Rh2TiGa (I4/mmm) / r2SCAN / elastic constant (C11): 314 GPa / elastic constant (C12): 169 GPa / elastic constant (C13): 170 GPa / elastic constant (C33): 310 GPa / elastic constant (C44): 108 GPa / elastic constant (C66): 152 GPa
orthorhombic intermetallic RhPt2Al2 (Cmmm) / r2SCAN (remark: elastically unstable) / elastic constant (C11): 327 GPa / elastic constant (C12): 162 GPa / elastic constant (C13): 140 GPa / elastic constant (C22): 336 GPa / elastic constant (C23): 148 GPa / elastic constant (C33): 277 GPa
hexagonal intermetallic GdRh5 (P6/mmm) / r2SCAN / elastic constant (C11): 291 GPa / elastic constant (C12): 143 GPa / elastic constant (C13): 130 GPa / elastic constant (C33): 385 GPa / elastic constant (C44): 75.6 GPa
monoclinic Tm2Rh3Ge5 (thulium rhodium germanide) (C2/c) / r2SCAN / elastic constant (C11): 161 GPa / elastic constant (C12): 139 GPa / elastic constant (C13): 127 GPa / elastic constant (C22): 212 GPa / elastic constant (C23): 108 GPa / elastic constant (C33): 159 GPa
M'-terbium tantalate / r2SCAN / elastic constant (C44): 68.2 GPa / elastic constant (C55): 77.2 GPa / elastic constant (C66): 76.4 GPa / elastic constant (C15): 19.9 GPa / elastic constant (C25): -7.9 GPa / elastic constant (C35): 12.6 GPa
orthorhombic LuPt2Si (lutetium platinum silicide) (Pnma) / r2SCAN / elastic constant (C44): 54.7 GPa / elastic constant (C55): 76.7 GPa / elastic constant (C66): 52.1 GPa
cubic Pt3Bi2S2 (platinum bismuth sulfide) (I2_13) / r2SCAN / elastic constant (C11): 110 GPa / elastic constant (C12): 67.0 GPa / elastic constant (C44): 8.0 GPa
cubic Sr7Cu44As23 (strontium copper arsenide) (Fm-3m) / r2SCAN / elastic constant (C11): 152 GPa / elastic constant (C12): 68.3 GPa / elastic constant (C44): 31.1 GPa
La2YMg5 (I4/mmm) / r2SCAN / elastic constant (C11): 68.9 GPa / elastic constant (C12): 4.7 GPa / elastic constant (C13): 34.0 GPa / elastic constant (C33): 50.1 GPa / elastic constant (C44): 36.3 GPa / elastic constant (C66): 6.9 GPa
triclinic Mn7P6O24 (P-1) / r2SCAN+U / elastic constant (C11): 213 GPa / elastic constant (C12): 81.3 GPa / elastic constant (C13): 69.3 GPa / elastic constant (C22): 123 GPa / elastic constant (C23): 64.2 GPa / elastic constant (C33): 122 GPa
tetragonal ZrNbSi (zirconium niobium silicide) (P4/nmm) / r2SCAN / elastic constant (C11): 198 GPa / elastic constant (C12): 191 GPa / elastic constant (C13): 76.9 GPa / elastic constant (C33): 338 GPa / elastic constant (C44): 94.3 GPa / elastic constant (C66): 145 GPa
triclinic YPdF5 (yttrium palladium fluoride) (P-1) / r2SCAN / elastic constant (C24): -4.0 GPa / elastic constant (C25): -0.3 GPa / elastic constant (C26): -4.7 GPa / elastic constant (C34): 3.1 GPa / elastic constant (C35): -11.8 GPa / elastic constant (C36): -4.4 GPa
hexagonal scandium selenite (Sc2(SeO3)3) (P6_3/m) / r2SCAN / elastic constant (C11): 26.6 GPa / elastic constant (C12): 13.3 GPa / elastic constant (C13): 7.8 GPa / elastic constant (C33): 90.3 GPa / elastic constant (C44): 14.5 GPa
monoclinic cerium tantalate / r2SCAN+U / elastic constant (C11): 196 GPa / elastic constant (C12): 87.5 GPa / elastic constant (C13): 84.3 GPa / elastic constant (C22): 277 GPa / elastic constant (C23): 126 GPa / elastic constant (C33): 265 GPa
FeScF6 (R-3) / r2SCAN+U / elastic constant (C15): -2.3 GPa
triclinic MnSnF4 (manganese tin fluoride) (P-1) / r2SCAN+U / elastic constant (C45): -4.8 GPa / elastic constant (C46): -2.0 GPa / elastic constant (C56): -4.5 GPa
monoclinic Co2P3O10 (C2/c) / r2SCAN+U / elastic constant (C44): 33.4 GPa / elastic constant (C55): 30.4 GPa / elastic constant (C66): 25.1 GPa / elastic constant (C15): -18.9 GPa / elastic constant (C25): -0.2 GPa / elastic constant (C35): -13.7 GPa
tetragonal intermetallic PdPt2Cu3 (P4/mmm) / r2SCAN / elastic constant (C11): 288 GPa / elastic constant (C12): 148 GPa / elastic constant (C13): 182 GPa / elastic constant (C33): 211 GPa / elastic constant (C44): 97.2 GPa / elastic constant (C66): 56.2 GPa
orthorhombic Ca4CuAgN2 (calcium copper silver nitride) (Amm2) / r2SCAN / elastic constant (C11): 123 GPa / elastic constant (C12): 30.0 GPa / elastic constant (C13): 34.0 GPa / elastic constant (C22): 111 GPa / elastic constant (C23): 29.8 GPa / elastic constant (C33): 83.1 GPa
monoclinic Ca2VN3 (calcium vanadium nitride) (C2/c) / r2SCAN / elastic constant (C44): 60.1 GPa / elastic constant (C55): 56.5 GPa / elastic constant (C66): 36.1 GPa / elastic constant (C15): -10.2 GPa / elastic constant (C25): -18.2 GPa / elastic constant (C35): 4.2 GPa
YCo5Ga7 (Imm2) / r2SCAN / elastic constant (C11): 239 GPa / elastic constant (C12): 87.3 GPa / elastic constant (C13): 69.5 GPa / elastic constant (C22): 232 GPa / elastic constant (C23): 70.7 GPa / elastic constant (C33): 254 GPa
tetragonal intermetallic MgGa9Al2 (P4/mmm) / r2SCAN (remark: elastically unstable) / elastic constant (C11): 63.4 GPa / elastic constant (C12): 66.7 GPa / elastic constant (C13): 54.5 GPa / elastic constant (C33): 74.5 GPa / elastic constant (C44): 12.4 GPa / elastic constant (C66): 10.0 GPa
orthorhombic intermetallic NdNiGa4 (Cmcm) / r2SCAN / elastic constant (C11): 171 GPa / elastic constant (C12): 50.8 GPa / elastic constant (C13): 71.8 GPa / elastic constant (C22): 154 GPa / elastic constant (C23): 51.6 GPa / elastic constant (C33): 153 GPa
FeCr2O4 (Cmcm) / r2SCAN+U / elastic constant (C11): 423 GPa / elastic constant (C12): 139 GPa / elastic constant (C13): 107 GPa / elastic constant (C22): 358 GPa / elastic constant (C23): 135 GPa / elastic constant (C33): 351 GPa
monoclinic intermetallic TaPd4In (C2/m) / r2SCAN / elastic constant (C46): -17.1 GPa
monoclinic intermetallic Ti3Mn8Ga (Cm) / r2SCAN / elastic constant (C11): 172 GPa / elastic constant (C12): 7.7 GPa / elastic constant (C13): 28.6 GPa / elastic constant (C22): 175 GPa / elastic constant (C23): 11.4 GPa / elastic constant (C33): 209 GPa
kesterite-type copper magnesium tin selenide / r2SCAN / elastic constant (C16): 1.2 GPa
monoclinic intermetallic Ca2AlSn (P2_1/m) / r2SCAN / elastic constant (C46): 1.5 GPa
Zr3NbBi (C2/m) / r2SCAN / elastic constant (C46): -3.6 GPa
orthorhombic Rb2NaCoF6 (rubidium sodium cobalt fluoride) (Immm) / r2SCAN+U / elastic constant (C11): 86.5 GPa / elastic constant (C12): 31.2 GPa / elastic constant (C13): 27.9 GPa / elastic constant (C22): 85.4 GPa / elastic constant (C23): 28.4 GPa / elastic constant (C33): 89.9 GPa
monoclinic AgLaTeSe (P2_1/c) / r2SCAN+rVV10 / elastic constant (C46): 2.3 GPa
TiFe2P2 (P-3m1) / r2SCAN / elastic constant (C11): 198 GPa / elastic constant (C12): 82.6 GPa / elastic constant (C13): 75.0 GPa / elastic constant (C33): 223 GPa / elastic constant (C44): 83.0 GPa / elastic constant (C14): 21.2 GPa